First-principles data

| Formula | Symmetry | Case | Functional | Remark | Density of states N(E) averaged over approximately EF ± 0.4 eV [states/eV per atom] |
|---|---|---|---|---|---|
| CaZn5 | P6/mmm, No. 191 | aluminum-on-zinc substitution (Al_{Zn}) (6-fold site), doped with 10% aluminum | r2SCAN meta-GGA | doubtful | 0.298 |
| Cu3Al | P2_1/m, No. 11 | neutral copper-site vacancy (V_{Cu}) (next to 5 Al and 7 Cu), simulation box of 32 atoms | r2SCAN meta-GGA | - | 0.276 |